{"formula": "Ti₃Pd₇", "sg": "C2/m", "case": "(100) face, 20.6 Å thick film", "xc": "r2SCAN+SOC", "remark": "doubtful: the average over energy may be far from the value at the Fermi level itself, and can even change the other way", "DOS near E_F (about ±0.2 eV) [states/eV per atom]": 0.691}
{"formula": "CoAl₆Ge₂", "sg": "P-62m", "case": "(10-10) face, 23.0 Å thick film", "xc": "PBEsol", "DOS near E_F (about ±0.2 eV) [states/eV per atom]": 0.302}
{"formula": "NiI₃", "sg": "R-3", "xc": "rVV10", "remark": "doubtful: the cells may differ in a second way, such as a distortion that only some of them made, so their differences needn't come from the stated change", "DOS near E_F (about ±0.2 eV) [states/eV per atom]": 0.866}
{"formula": "CaCo₂Sb₂", "sg": "I4/mmm", "case": "(100) face, 8.5 Å thick film", "xc": "r²SCAN", "DOS near E_F (about ±0.2 eV) [states/eV per atom]": 0.367, "spin polarization P close to the Fermi level [%]": -5.90, "maximum local spin moment [μ_B]": 1.707}